DFT results

La2YAl3O9 (No. 65) (+1.6% biaxial strain in the (001) plane) was studied in AM05, where its calculated direct band gap equals 3.225 eV.